Simulation summary

## TiRhAs [P-62m, No. 189], (10-10) surface, 22.3 Å film
OFR2 results
vacuum work function: 3.87 eV

## Mn3Ge [Pm-3m, No. 221], (311) surface, 6.5 Å film
HSE results
remark: doubtful
vacuum work function: 4.04 eV

## MgCo4Ga3 [R-3m, No. 166], (11-20) surface, 6.1 Å film
HSE results
remark: doubtful
vacuum work function: 4.06 eV

## Ca4ZnAl [P4/mmm], (110) surface, 7.8 Å film
LDA results
vacuum work function: 3.22 eV

## MgTaIr2 [P4/mmm, No. 123], (110) surface, 8.5 Å film
GGA-PBEsol results
vacuum work function: 4.69 eV

## Ti2Ni2Sn [P42/mnm, No. 136], (100) surface, 10.1 Å film
LDA results
vacuum work function: 3.94 eV

## RuCo3Cu [R3m], (11-20) surface, 7.6 Å film
BEEF-vdW results
vacuum work function: 4.61 eV

## AuAg4, (001)-oriented film, about 10 Å thick ({100} on the underlying cubic axes), with Li for the outermost Ag
HSE results
vacuum work function: 2.85 eV

## Au5Ag4In2 [Pbam, No. 55], (010) surface, 9.3 Å film
GGA-PBEsol results
vacuum work function: 4.52 eV

## CaMgAgGa [F-43m, No. 216], (110) surface, 12.2 Å film
HSE results
vacuum work function: 3.41 eV

## YZr2N3 [I4/mmm, No. 139], (001) surface, 7.0 Å film
TM results
remark: doubtful
vacuum work function: 2.51 eV

## TaSe4 [P4/mcc, No. 124], (110) surface, 8.3 Å film
GGA-PBEsol results
vacuum work function: 4.05 eV

## YScNi2Zn [Imm2, No. 44], (010) surface, 10.4 Å film
r²SCAN results
vacuum work function: 3.78 eV

## MgLaPd2Zn [I-4m2, No. 119], (100) surface, 6.0 Å film
GGA-PBEsol results
vacuum work function: 3.73 eV

## Ag2Al [P4/nmm, No. 129], (100) surface, 5.7 Å film
GGA-PBEsol results
remark: doubtful
vacuum work function: 4.47 eV

## NbW2Mo4 [Fmmm, No. 69], (110) surface, 6.4 Å film
r²SCAN+SOC results
vacuum work function: 4.09 eV